Computed values

Within transition-state theory on optB88-vdW//r2SCAN+rVV10, the reaction Ru(chd)(CO)2* + H2 → Ru(chd)(CO)(H2)* + CO on amorphous Al2O3 with 7.2 OH per nm², carrying the product of Ru(chd)(CO)3 → Ru(chd)(CO)2* + CO (1.11 nm² cell, gas at 10 Pa) (remark: not checked against measurements; one patch of a glass that a learned potential made; the ligand could probably leave far faster unaided; the slab has a lower form) is found to have a log10 of the forward rate constant from the adsorbed state (s⁻¹) at 250 °C of -3.9.

Within transition-state theory on rev-vdW-DF2//r2SCAN+rVV10, the reaction WOCl4 → WOCl3* + Cl* at a full inhibitor layer of butanethiol (bound by BuSH → C4H9S* + ½ H2; 5.6 per nm²), less one molecule per cell, on TiN(100) (clean surface) (1.78 nm² surface unit cell, gas-phase pressure of 10 Pa) (remark: not checked against measurements; other bonds change too; the adsorbed precursor is ionized, so this holds only at about one per cell; the inhibitors move aside, over an unknown barrier; the reference layer relaxed to a lower form; the top may be a constrained point on the way into the layer; with estimated vibrations) is found to have a log10 of the forward rate constant from the adsorbed state (s⁻¹) at 400 °C of 2.5.

Within rev-vdW-DF2//r2SCAN+rVV10, a full inhibitor layer of pyridine (bound by pyridine → C5H4N* + ½ H2) on bare cubic TaN(100), distorted (1.54 nm² periodic slab, molecular surface concentration 5.2 nm⁻²) (remark: r2SCAN+rVV10 missed its lab check on layers' densities and losses; its electronic state is in doubt; r2SCAN+rVV10's magnetism here may be an artefact) is found to have an average reaction energy per molecule of -1.64 eV.

Within transition-state theory on optB88-vdW//r2SCAN+rVV10, H2 adsorbed on amorphous WO3 with 4.1 OH per nm² (a model of tungsten's native oxide), carrying the product of O-H* + Mo(NtBu)2(NMe2)2 → O-Mo(NtBu)2(NMe2)* + HNMe2 (1.46 nm² surface unit cell, gas-phase pressure of 10 Pa) (remark: not checked against measurements; one patch of a glass that a learned potential made; the precursor's own reaction is doubtful) is found to have a lg θ_eq for molecular adsorption at 250 °C, with no reactions considered of -7.5.